Calculated properties

LaYTa2O8 [P2] (-1.2% biaxial strain in the (001) plane) was studied in r2SCAN, where its energy difference ΔE with respect to the unstrained lattice equals 2.924 meV atom⁻¹ and its avg. in-plane stress (+ = tension) equals -3.054 GPa.